Simulation summary

Task: estimate the CCSD(T) with measured sublimation enthalpies and rev-vdW-DF2's formation energy of the solid result for the reaction NbH3Cp2(g) + 13/3 SiH2I2(g) → NbSi2(s) + cyclo[CH(SiH3)CHCHCHCH](g) + 5/3 CH3CCH(g) + 4/3 SiI2(g) + 1/2 H2(g) + 6 HI(g).
Answer: ΔH$_{rxn}$(298 K) 6.55 eV

Task: estimate the HSE result for Pd on the Zr site in monoclinic ZrO$_{2}$ (charge +2, spin 1, about C1 symmetry, nucleus: O with 3 Zr at 2.06 to 2.14 Å, 4.75 Å from the atom with the most spin) (remark: a lower, rearranged state exists).
Answer: isotropic ¹⁷O HFCC -4.44 MHz, anisotropic part b of the ¹⁷O hyperfine interaction (A∥ = a$_{iso}$ + 2b) -5.50 MHz, Voronoi atomic spin population ρ 0.064 electrons, integrated s spin density inside the atomic PAW sphere 0.002 electrons and integrated p spin density inside the atomic PAW sphere 0.057 electrons

Q: What does HSE give for the O interstitial at the a-SiO$_{2}$/a-InGaZnO$_{4}$ interface, structural model 2 (1.9 Å into the amorphous SiO2 from interface 2, bonded to 1 O at charge +1, bonded to 1 In + 1 Si at charge -2) (remark: one site in one model; the defect moves or rebonds away from this site)?
A: The net spin polarization N↑ − N↓ in charge state -1 is 1 μ_B, the shortest interatomic distance from the O atom to a bonded neighbour, Si, charge state -1 is 1.591 Å, the IAO partial charge on O (charge state -1) is -0.94 e and the largest Hirshfeld atomic magnetic moment, on O, in charge state -1 is 0.82 μ_B.

Task: estimate the r²SCAN result for F in an interstitial position in ZrB$_{2}$ in No. 191 (most stable site, F next to 3 Zr and 8 B).
Answer: closest F-Zr contact 2.00 Å, closest F-B contact 2.05 Å and F offset from the nearest ideal B position 1.78 Å

Task: estimate the r²SCAN with a full core hole result for an O atom (neighbours Zn at 2.01 Å (which has 4 O), Zn at 2.10 Å (4 O), In at 2.13 Å (4 O), In at 2.28 Å (6 O); 2.85 Å from the defect) at an O vacancy (charge 0; the missing O was bonded to 1 In, 1 Ga and 2 Zn; nearest metals Ga at 1.6 Å, Zn at 1.8 Å, In at 2.2 Å, Zn at 2.6 Å and Ga at 3.5 Å) in low-density non-crystalline InGaZnO$_{4}$ (mass density 5.53 g/cm³) (1 eV broadening, energy scale calibrated to ZnO's measured peak) (remark: not checked against measurements; a learned potential made the glass).
Answer: cross section at the 1st of 4 maxima in the O K-edge NEXAFS spectrum 0.82 Mb, σ$_{abs}$ at O K-edge peak 2 of 4 1.10 Mb, peak absorption cross section σ$_{peak}$ at the oxygen K edge (3rd peak out of 4) 0.73 Mb and O K-edge NEXAFS peak height (absolute cross section, 4th of 4 peaks) 0.43 Mb

Task: estimate the r²SCAN+rVV10 result for the reaction Si-O + NH3 → Si-NH2 + H-O of one molecule with one Si-O bond in borosilicate glass with four B to 15 Si (modelled as Si30B8O72) (at one 1.61 Å bond picked as typical, with the attacked Si bonded to 4 O, and the leaving O to 2 Si at an angle of 144° to the bond, with the molecule beside it, before it reacts) (remark: the glass is a bond-switching model).
Answer: partial charge of the attacked silicon from Bader analysis 3.28 e, q$_{Bader}$(leaving O) -1.63 e, partial charge (Bader) on the molecule's N -1.17 e and Bader charge on the transferred H atom 0.40 e

Q: What does r²SCAN + one-dimensional multiphonon theory with HSE06 coupling give for Si on the Hf site in HfO$_{2}$ in No. 29 (net spin 1 μB at charge -1 and 0 μB at charge -2) (remark: such values missed their lab check badly, and real capture can be far faster)?
A: The direct NMP electron capture cross section, 300 K, charge state -1 is 1.6e-17 cm².

Q: What does HSE06 ΔSCF on r²SCAN+rVV10 geometries give for a surface Al atom (bonded to 4 O, and to O of the adsorbate; 1.1 Å below the adsorbate-free surface's top heavy atom) beside intact adsorbed acetic acid on bare amorphous Al2O3 (coverage 0.90 per nm²) (remark: one small patch, and a learned potential made the glass; at best metastable, as a reacted form is lower)?
A: The ΔE$_{B}$(Al 2p3/2) relative to the substrate line is 0.38 eV.

Task: estimate the rev-vdW-DF2 on r²SCAN+rVV10 geometries result for one Cs atom on free-standing monolayer h-BN with a four-atom hole (one N and its three neighbours) whose 6 rim atoms each carry one H (remark: not checked against measurements).
Answer: out-of-plane migration barrier through the layer from the landing site 2.56 eV

Task: estimate the r²SCAN+rVV10 result for one H2 molecule in ZrSiO$_{4}$ in the amorphous state (at one cell's lowest site, centred 2.81 Å from the nearest atom of the undisturbed glass, closest contact H to O 2.61 Å, at rest) (remark: a learned potential made the glass).
Answer: harmonic wavenumber ν̃ of the highest-frequency guest mode in a rigid glass matrix 4350 cm-1, ω$_{harm}$ of the guest (2nd highest mode, fixed host) 340 cm-1, 3rd highest harmonic frequency of the guest (host atoms fixed) 270 cm-1, 4th highest harmonic frequency of the guest (host atoms fixed) 230 cm-1, 5th highest harmonic frequency of the guest (host atoms fixed) 200 cm-1 and 6th highest harmonic frequency of the guest (host atoms fixed) 140 cm-1

Q: What does LAK on r²SCAN geometries give for an In atom (bonded to 6 O at 2.07 to 2.43 Å) in amorphous In-Ga oxide (In:Ga = 2:1) (defect-free, quenched sample 4) (remark: such values missed their lab check, which had only other elements; a learned potential made the glass)?
A: The ¹¹⁵In C_Q is 218 MHz.

Q: What does r²SCAN give for As on Te's site next to As on Te's site in zinc-blende CdTe in F-43m (charge +2) (remark: such values missed their lab check, which had only other elements)?
A: The initial-state Te 3d core-level binding energy shift relative to the pristine crystal for an atom 5.7 Å from the defect center is 0.38 eV, the initial-state Te 3d BE shift vs. pristine bulk (one atom at 5.8 Å from the defect center, lower-valued of 2 distinct environments there) is 0.33 eV, the initial-state Te 3d core-level binding energy shift relative to the pristine crystal for an atom 5.8 Å from the defect center (higher value of 2 inequivalent site types at that distance) is 0.52 eV, the initial-state Cd 3d core-level binding energy shift relative to the pristine crystal for an atom 5.9 Å from the defect center is 0.81 eV and the initial-state Te 3d core-level binding energy shift relative to the pristine crystal for an atom 6.4 Å from the defect center is 0.54 eV.